MgCp2 adsorbed on Si(110), with one H on each top Si atom, molecular adsorption, coverage 0.80 nm⁻² by r²SCAN+rVV10 => energy cost of deforming the surface to its adsorbed geometry 0.01 eV, adsorbate deformation energy 0.00 eV, E_int between the deformed adsorbate and surface -0.41 eV, ΔE_c,nl on adsorption (nonlocal dispersion term) -0.27 eV
BuSH adsorbed on TiN(111), with a full layer of O in the places of the next N, and H on one O in three, molecular adsorption, coverage 1.08 nm⁻² by r²SCAN+rVV10 (remark: an idealized termination) => energy cost of deforming the surface to its adsorbed geometry 0.05 eV, adsorbate deformation energy 0.06 eV, E_int between the deformed adsorbate and surface -0.97 eV, ΔE_c,nl on adsorption (nonlocal dispersion term) -0.42 eV
CO adsorbed on α-cristobalite SiO2(101) with 2.4 OSiMe3 and 2.4 OH per nm², coverage 0.61 per nm², intact by r²SCAN+rVV10 (remark: one of several forms of this termination) => energy cost of deforming the surface to its adsorbed geometry 0.04 eV, adsorbate deformation energy 0.00 eV, E_int between the deformed adsorbate and surface -0.32 eV, ΔE_c,nl on adsorption (nonlocal dispersion term) -0.14 eV, change in zero-point energy upon adsorption 0.04 eV, harmonic wavenumber of the highest-frequency adsorbate mode 2202 cm^-1
atomic O adsorbed on β-Si3N4(0001) with 6.0 Cl and 6.0 NH per nm², coverage 0.67 per nm² by r²SCAN+rVV10 (remark: at best metastable, as a reacted form is lower in r2SCAN+rVV10; a bond of the surface opens) => energy cost of deforming the surface to its adsorbed geometry 3.21 eV, E_int between the deformed adsorbate and surface -5.43 eV, ΔE_c,nl on adsorption (nonlocal dispersion term) -0.12 eV, change in zero-point energy upon adsorption 0.11 eV, harmonic wavenumber of the highest-frequency adsorbate mode 1088 cm^-1